Computed values

Formula; Space group; Theory; Superconducting temperature by anisotropic Eliashberg theory in r2SCAN [K]
In3PtBa; I4mm; anisotropic Eliashberg theory in r²SCAN; 0.4
fcc scandium dihydride; -; anisotropic Eliashberg theory in r²SCAN; 0.0